{"formula": "trigonal AlO6TeTl", "sg": "P321", "xc": "DFT (r2SCAN)", "net magnetization [μB per atom]": 0.00}
{"formula": "tetragonal As3SeTa8", "sg": "P4mm", "xc": "r2SCAN+rVV10", "net magnetization [μB per atom]": 0.00}
{"formula": "hexagonal Pd3Pt3Sb2Si", "sg": "P-62m", "xc": "DFT (r2SCAN)", "net magnetization [μB per atom]": 0.00}
{"formula": "InAl2Cl7", "sg": "C2", "xc": "DFT (r2SCAN)", "net magnetization [μB per atom]": 0.00}
{"formula": "orthorhombic tungsten iron silicide WFeSi", "sg": "Pnma", "xc": "DFT (r2SCAN)", "net magnetization [μB per atom]": 0.00}
{"formula": "trigonal Ga2IrLiMg3Pt", "sg": "P-3m1", "xc": "r2SCAN+rVV10", "net magnetization [μB per atom]": 0.00}
{"formula": "trigonal hafnium zirconium nitride Hf9Zr12N22", "sg": "P3m1", "xc": "DFT (r2SCAN)", "net magnetization [μB per atom]": 0.00}
{"formula": "trigonal AlO6PbSb", "sg": "P312", "xc": "r2SCAN+rVV10", "net magnetization [μB per atom]": 0.00}